First-principles data

## AsIn8P7 in R3m, #160
r2SCAN results
theoretical density: 4.814 g cm⁻³
average nearest-neighbor distance: 2.562 Å
unit-cell parameter a: 4.194 Å
c lattice constant: 82.20 Å
mean distance between the indium site and the 4 closest atoms: 2.569 Å

## GeTe2 in Pbcn
MACE-MPA-0 (machine-learned potential) results
maximum zone-centre vibrational frequency of the computational cell: 136.8 1/cm

## AlCd2LiSe4 in I-4, #82, at 4 GPa
HSE06 results
calculated Eg^dir: 2.911 eV

## Pb2CuAuO4 in P4/mmm, on the lattice of Ba2CuAuO4
mBEEF results
density of electronic states g(E) within roughly 0.2 eV on either side of the Fermi level: 0.564 states/eV per atom